{"compound": "Ta2CrZn2O8", "space_group": "P-1", "method": "HSE06", "computed Eg [eV]": 2.58}